- amorphous gallium-zinc oxide (1:1 Ga:Zn), Ga atom (bonded to 5 O; 3.79 Å from the defect) at an O vacancy holding one H (charge -1; as H on metal; the missing O was bonded to 2 Ga and 2 Zn; nearest metals Ga at 1.3 Å, Zn at 1.8 Å, Zn at 2.1 Å, Zn at 3.2 Å and Zn at 3.4 Å): HSE06 on r²SCAN geometries (remark: such values missed their lab check; a learned potential made the glass; metals trap two of the electrons, and in HSE06 such forms are almost never as stable as charge +1) quadrupole coupling C_Q of ⁷¹Ga 21.7 MHz
- amorphous indium gallium zinc oxide with an atomic ratio of In:Ga:Zn = 3:1:2, Ga atom (bonded to 4 O; 3.55 Å from the defect) at an O vacancy holding one H (charge -1; as H on metal; the missing O was bonded to 3 In; nearest metals In at 1.5 Å, In at 2.2 Å, Ga at 2.5 Å, In at 2.7 Å and In at 3.5 Å): HSE06 on r²SCAN geometries (remark: such values missed their lab check; a learned potential made the glass; it may ionize in a larger cell; metals trap two of the electrons, and in HSE06 such forms are almost never as stable as charge +1; includes a lasting rearrangement of the glass) quadrupole coupling C_Q of ⁷¹Ga -11.1 MHz
- amorphous InGaZnO4 with a low mass density of 5.24 g cm⁻³, Ga atom (bonded to 5 O at 1.85 to 2.13 Å), pristine, quenched model 4: LAK on r²SCAN geometries (remark: such values missed their lab check; a learned potential made the glass) quadrupole coupling C_Q of ⁷¹Ga 19.9 MHz
- amorphous Ga2O3, Ga atom (with a share of the trapped electrons; neighbours O at 1.88, 1.97 and 1.99 Å; nearest metal Ga at 2.67 Å; 1.55 Å from the defect) at an O vacancy (charge 0; the missing O was bonded to 3 Ga; nearest metals Ga at 1.5 Å, Ga at 1.6 Å, Ga at 2.2 Å, Ga at 3.4 Å and Ga at 3.5 Å): LAK on r²SCAN geometries (remark: such values missed their lab check; a learned potential made the glass) quadrupole coupling C_Q of ⁷¹Ga -28.3 MHz, field-gradient asymmetry η 0.35
- amorphous indium gallium zinc oxide with an atomic ratio of In:Ga:Zn = 1:2:1, Ga atom (bonded to 5 O at 1.85 to 1.98 Å), pristine, quenched model 3: r²SCAN with semicore states (remark: such values missed their lab check; a learned potential made the glass; the sign means little, as η is near 1) quadrupole coupling C_Q of ⁷¹Ga 13.1 MHz
- amorphous indium gallium zinc oxide with an atomic ratio of In:Ga:Zn = 1:3:2, Ga atom (bonded to 4 O; 2.73 Å from the defect) at interstitial H (charge -1; as a hydroxyl; nearest metals Zn at 2.6 Å, Ga at 2.6 Å, Ga at 2.7 Å, In at 3.3 Å and In at 3.3 Å): HSE06 on r²SCAN geometries (remark: such values missed their lab check; a learned potential made the glass; metals trap two of the electrons, and in HSE06 such forms are almost never as stable as charge +1; the sign means little, as η is near 1) quadrupole coupling C_Q of ⁷¹Ga 19.0 MHz
- amorphous indium-gallium oxide (1:5 In:Ga), Ga atom (bonded to 4 O; 3.96 Å from the defect) at an O vacancy holding one H (charge +1; as H on metal; the missing O was bonded to 3 Ga; nearest metals Ga at 1.8 Å, Ga at 1.8 Å, Ga at 2.2 Å, Ga at 3.5 Å and Ga at 3.9 Å): r2SCAN (remark: such values missed their lab check; a learned potential made the glass) quadrupole coupling C_Q of ⁷¹Ga 21.7 MHz, field-gradient asymmetry η 0.66
- amorphous In-Ga-Zn oxide (In:Ga:Zn = 4:2:3), Ga atom (neighbours O at 1.84, 1.86 and 1.89 Å; H at 1.52 Å; nearest metal In at 3.05 Å; 1.52 Å from the defect) at an O vacancy holding one H (charge -1; as H on metal; the missing O was bonded to 2 In and 2 Ga; nearest metals In at 1.5 Å, Zn at 1.7 Å, In at 2.3 Å, Ga at 2.8 Å and Ga at 3.7 Å): r2SCAN (remark: such values missed their lab check; a learned potential made the glass; metals trap two of the electrons, and in HSE06 such forms are almost never as stable as charge +1) quadrupole coupling C_Q of ⁷¹Ga -25.9 MHz, field-gradient asymmetry η 0.36
- amorphous gallium-zinc oxide (2:1 Ga:Zn), Ga atom (bonded to 4 O at 1.79 to 1.95 Å), pristine, quenched model 1: LAK on r²SCAN geometries (remark: such values missed their lab check; a learned potential made the glass) quadrupole coupling C_Q of ⁷¹Ga 15.5 MHz
- amorphous indium-gallium oxide (1:2 In:Ga), Ga atom (bonded to 4 O at 1.82 to 1.85 Å), pristine, quenched model 1: HSE06 on r²SCAN geometries (remark: such values missed their lab check; a learned potential made the glass) quadrupole coupling C_Q of ⁷¹Ga 20.4 MHz
- amorphous In-Ga-Zn oxide (In:Ga:Zn = 1:1:4), Ga atom (bonded to 4 O; 3.86 Å from the defect) at an O vacancy holding one H (charge -1; as H on metal; the missing O was bonded to 1 In and 3 Zn; nearest metals Zn at 1.6 Å, Zn at 1.8 Å, In at 2.0 Å, Zn at 2.1 Å and Zn at 3.5 Å): HSE06 on r²SCAN geometries (remark: such values missed their lab check; a learned potential made the glass; it may ionize in a larger cell; metals trap two of the electrons, and in HSE06 such forms are almost never as stable as charge +1) quadrupole coupling C_Q of ⁷¹Ga -16.1 MHz
- amorphous indium gallium zinc oxide with an atomic ratio of In:Ga:Zn = 1:1:2, Ga atom (bonded to 4 O at 1.81 to 1.90 Å), pristine, quenched model 6: r²SCAN with semicore states (remark: such values missed their lab check; a learned potential made the glass) quadrupole coupling C_Q of ⁷¹Ga -13.9 MHz
- amorphous indium gallium zinc oxide with an atomic ratio of In:Ga:Zn = 2:1:1, Ga atom (bonded to 5 O at 1.90 to 1.99 Å), pristine, quenched model 2: HSE06 on r²SCAN geometries (remark: such values missed their lab check; a learned potential made the glass) quadrupole coupling C_Q of ⁷¹Ga 11.6 MHz
- amorphous indium-gallium oxide (1:1 In:Ga), Ga atom (bonded to 4 O; 3.79 Å from the defect) at an O vacancy holding two H (charge +2; as one H on metal and a hydroxyl; the missing O was bonded to 1 In and 2 Ga; nearest metals Ga at 1.8 Å, Ga at 1.9 Å, In at 2.4 Å, Ga at 3.4 Å and In at 3.8 Å): LAK on r²SCAN geometries (remark: such values missed their lab check; a learned potential made the glass) quadrupole coupling C_Q of ⁷¹Ga 7.7 MHz
- amorphous gallium-zinc oxide (1:2 Ga:Zn), Ga atom (bonded to 4 O at 1.80 to 1.90 Å) (the higher in coupling of 2 such), pristine, quenched model 1: r²SCAN with semicore states (remark: such values missed their lab check; a learned potential made the glass; the sign means little, as η is near 1) quadrupole coupling C_Q of ⁷¹Ga 17.4 MHz
- amorphous In-Ga-Zn oxide (In:Ga:Zn = 2:1:2), Ga atom (neighbours O at 1.89, 1.90, 1.93 and 1.96 Å; H at 1.74 Å; nearest metal Zn at 2.78 Å; 1.74 Å from the defect) at interstitial H (charge -1; as H on metal; nearest metals Ga at 1.7 Å, Ga at 1.8 Å, In at 2.7 Å, Zn at 3.0 Å and Ga at 3.3 Å): HSE06 on r²SCAN geometries (remark: such values missed their lab check; a learned potential made the glass; usually not the lowest form at this charge) quadrupole coupling C_Q of ⁷¹Ga 21.3 MHz, field-gradient asymmetry η 0.58
- amorphous In-Ga-Zn oxide (In:Ga:Zn = 5:1:3), Ga atom (neighbours O at 1.80, 1.81, 1.82 and 1.96 Å; nearest metal Ga at 3.02 Å; 2.63 Å from the defect) at interstitial H (charge +1; as a hydroxyl; nearest metals Zn at 2.4 Å, In at 2.6 Å, Ga at 2.6 Å, In at 2.8 Å and In at 3.1 Å): r2SCAN (remark: such values missed their lab check; a learned potential made the glass) quadrupole coupling C_Q of ⁷¹Ga 26.1 MHz, field-gradient asymmetry η 0.24
- amorphous indium gallium zinc oxide with an atomic ratio of In:Ga:Zn = 2:2:1, Ga atom (bonded to 5 O; 3.76 Å from the defect) at interstitial H (charge +1; as a hydroxyl; nearest metals Ga at 2.3 Å, Ga at 2.5 Å, Ga at 2.5 Å, In at 2.6 Å and Zn at 3.0 Å): LAK on r²SCAN geometries (remark: such values missed their lab check; a learned potential made the glass) quadrupole coupling C_Q of ⁷¹Ga -13.7 MHz
- amorphous indium gallium zinc oxide with an atomic ratio of In:Ga:Zn = 1:3:6, Ga atom (bonded to 4 O; 3.88 Å from the defect) at interstitial H (charge -1; as a hydroxyl; nearest metals Ga at 2.3 Å, Zn at 2.4 Å, Zn at 2.7 Å, Zn at 2.8 Å and In at 3.0 Å): HSE06 on r²SCAN geometries (remark: such values missed their lab check; a learned potential made the glass; metals trap two of the electrons, and in HSE06 such forms are almost never as stable as charge +1) quadrupole coupling C_Q of ⁷¹Ga 25.7 MHz
- amorphous indium gallium zinc oxide with an atomic ratio of In:Ga:Zn = 3:2:1, Ga atom (bonded to 4 O; 2.98 Å from the defect) at interstitial H (charge -1; as a hydroxyl; nearest metals Zn at 2.5 Å, Ga at 2.5 Å, In at 2.7 Å, In at 2.8 Å and Ga at 3.0 Å): LAK on r²SCAN geometries (remark: such values missed their lab check; a learned potential made the glass; metals trap two of the electrons, and in HSE06 such forms are almost never as stable as charge +1) quadrupole coupling C_Q of ⁷¹Ga -14.5 MHz
- amorphous gallium-zinc oxide (5:1 Ga:Zn), Ga atom (bonded to 4 O; 3.81 Å from the defect) at interstitial H (charge -1; as a hydroxyl; nearest metals Zn at 2.4 Å, Ga at 2.4 Å, Ga at 2.9 Å, Ga at 3.1 Å and Ga at 3.6 Å): HSE06 on r²SCAN geometries (remark: such values missed their lab check; a learned potential made the glass; metals trap two of the electrons, and in HSE06 such forms are almost never as stable as charge +1; includes a lasting rearrangement of the glass) quadrupole coupling C_Q of ⁷¹Ga 32.1 MHz
- amorphous indium gallium zinc oxide with an atomic ratio of In:Ga:Zn = 2:3:1, Ga atom (bonded to 4 O and 1 H; to 4 O without the defect; 1.75 Å from the defect) at an O vacancy holding one H (charge -1; as H on metal; the missing O was bonded to 1 In and 2 Ga; nearest metals Ga at 1.6 Å, Ga at 2.2 Å, In at 2.5 Å, Ga at 2.7 Å and Ga at 3.5 Å): r2SCAN (remark: such values missed their lab check; a learned potential made the glass; it may ionize in a larger cell; metals trap two of the electrons, and in HSE06 such forms are almost never as stable as charge +1) quadrupole coupling C_Q of ⁷¹Ga -14.9 MHz, field-gradient asymmetry η 0.61
- amorphous indium gallium zinc oxide with an atomic ratio of In:Ga:Zn = 4:1:1, Ga atom (neighbours O at 1.89, 1.96, 1.96 and 1.99 Å; H at 1.62 Å; nearest metal In at 3.21 Å; 1.62 Å from the defect) at an O vacancy holding two H (charge 0; as two H on metals; the missing O was bonded to 3 In and 1 Ga; nearest metals In at 2.2 Å, In at 2.2 Å, In at 2.2 Å, Ga at 2.3 Å and In at 3.1 Å): HSE06 on r²SCAN geometries (remark: such values missed their lab check; a learned potential made the glass) quadrupole coupling C_Q of ⁷¹Ga -20.7 MHz, field-gradient asymmetry η 0.29
- amorphous In-Ga-Zn oxide (In:Ga:Zn = 2:1:3), Ga atom (bonded to 4 O; 3.30 Å from the defect) at interstitial H (charge +1; as a hydroxyl; nearest metals Zn at 2.3 Å, In at 2.3 Å, Zn at 2.4 Å, Ga at 2.7 Å and Zn at 3.0 Å): HSE06 on r²SCAN geometries (remark: such values missed their lab check; a learned potential made the glass) quadrupole coupling C_Q of ⁷¹Ga 17.3 MHz
- amorphous In-Ga oxide (In:Ga = 2:1), Ga atom (bonded to 4 O; 2.93 Å from the defect) at interstitial H (charge -1; as H on metal; nearest metals In at 1.9 Å, Ga at 2.4 Å, In at 2.6 Å, Ga at 2.9 Å and In at 3.0 Å): r2SCAN (remark: such values missed their lab check; a learned potential made the glass; usually not the lowest form at this charge) quadrupole coupling C_Q of ⁷¹Ga 14.1 MHz, field-gradient asymmetry η 0.45
- amorphous In-Ga oxide (In:Ga = 3:1), Ga atom (bonded to 5 O; 3.78 Å from the defect) at interstitial H (charge +1; as a hydroxyl; nearest metals In at 2.5 Å, In at 2.7 Å, In at 2.7 Å, In at 2.9 Å and In at 3.0 Å): r2SCAN (remark: such values missed their lab check; a learned potential made the glass; includes a lasting rearrangement of the glass) quadrupole coupling C_Q of ⁷¹Ga 8.7 MHz, field-gradient asymmetry η 0.48